Calculated properties

zinc orthostannate (Zn2SnO4) (space group Pbam, #55), (001) plane strained biaxially by -0.5% / r²SCAN (remark: doubtful) / hole effective mass (harmonic mean over directions): 2.373 m₀